{"formula": "bilayer with W0.75Mo0.25S2 on top of PtTe2", "xc": "r2SCAN+rVV10", "interface binding energy [meV Å⁻²]": 15.9, "interlayer distance d [Å]": 3.58, "potential step due to the interface dipole [eV]": 0.0746}
{"formula": "Al0.5Ga0.5As0.5P0.5/Al0.0625Ga0.9375As0.8125P0.1875 heterostructure grown on Al0.6875Ga0.3125P(001)", "xc": "HSE06 + SOC", "Ec(Al0.0625Ga0.9375As0.8125P0.1875) - Ec(Al0.5Ga0.5As0.5P0.5) [eV]": 0.249, "Ev(Al0.5Ga0.5As0.5P0.5) - Ev(Al0.0625Ga0.9375As0.8125P0.1875) [eV]": -0.478, "calculated band gap of Al0.5Ga0.5As0.5P0.5 [eV]": 1.88, "calculated band gap of Al0.0625Ga0.9375As0.8125P0.1875 [eV]": 1.65}
{"formula": "Sc2O3 (110) with a Cd (0001) overlayer", "xc": "r2SCAN+rVV10", "equilibrium interfacial distance d0 [Å]": 2.49}
{"formula": "Bi (0001) [R-3m] on top of BaTiO3 (010) [Amm2]", "xc": "r2SCAN+rVV10 with HSE06 band edges", "remark": "this method failed a lab check: a barrier's change between two metals on one substrate", "ΦBn [eV]": 0.565, "ΦBp [eV]": 2.95}
{"formula": "Au4Cr", "sg": "#87", "xc": "r²SCAN", "enthalpy of formation [eV/atom]": -0.08}
{"formula": "PrScO3 (101) [Pnma]/AgCuS (110) [Cmcm] junction, coincidence cell 2", "xc": "r2SCAN+rVV10 with HSE06 band edges", "remark": "4f levels left out", "Ev(PrScO3) - Ev(AgCuS) [eV]": -1.80, "Ec(PrScO3) - Ec(AgCuS) [eV]": 3.13}
{"formula": "IrGe/SiGe (001) Schottky junction", "xc": "r2SCAN with HSE06 band edges", "ΦBn [eV]": 0.835, "ΦBp [eV]": 0.200}
{"formula": "AuI (001) [P4_2/ncm] deposited on YVO4 (110) [I4_1/amd]", "xc": "r2SCAN+rVV10", "ideal work of separation [J/m2]": 0.183, "shortest interatomic distance across the interface [Å]": 3.04, "interface dipole potential step ΔV [eV]": -0.0572}
{"formula": "YGa3", "sg": "P63/mmc", "xc": "r²SCAN", "remark": "the crystal is unstable", "energy released on reaction with solid magnesium [eV per Mg atom]": 0.59}
{"formula": "Ru (10-10) [P6_3/mmc] deposited on CaCO3 (10-14) [R-3c]", "xc": "r2SCAN+rVV10", "shortest interatomic distance across the interface [Å]": 2.18, "interface dipole potential step ΔV [eV]": 1.13}
{"formula": "I-42d CuInS2(103) on I-42d CuGaS2(103)", "xc": "r2SCAN+rVV10 with HSE06 band edges", "Ev(CuInS2) - Ev(CuGaS2) [eV]": 0.0692, "Ec(CuInS2) - Ec(CuGaS2) [eV]": -0.926}
{"formula": "Y3TaO7 (010) [C222_1] deposited on HfO2 (010) [Pbca]", "xc": "r2SCAN+rVV10", "ideal work of separation [J/m2]": 1.80, "shortest interatomic distance across the interface [Å]": 1.99, "interface dipole potential step ΔV [eV]": 0.267}